Simulation summary

C28H16N2 (space group C2/c) by DD-r²SCANH (remark: doubtful: the k-mesh, or the interpolation on it, may be too coarse) → calculated minimum direct energy gap 2.810 eV
CoAsO4 (space group P2/m) by vdW-DF2 (remark: doubtful) → electron effective mass m* 1.16 m_0
Zn5S2Se2Te (space group R3m) by HSE06 → calculated electronic band gap 0.00 eV
NiBa3O4 (space group R-3c), +1% isotropic strain within the (0001) plane by vdW-DF → total magnetic moment per atom 0.25 μB per atom
RuSn2 (space group I4/mcm) by PBEsol → compression modulus 137 GPa
FePd2Ni (space group I4/mmm) by BLYP → DOS within ~0.2 eV of E_F 1.038 states/eV per atom, ⟨v_F⟩ 2.443 10⁵ m/s, near-E_F spin polarization -69.45 %, largest on-site spin moment 3.224 Bohr magnetons
Pd2As (space group Cmc21) by PBEsol → DOS within ~0.4 eV of E_F 0.356 states/eV per atom
PtPd2Ti3Ge2Si (space group Amm2) by SCAN (remark: doubtful: it includes the strain energy of another functional's geometry) → E_f -0.92 eV per atom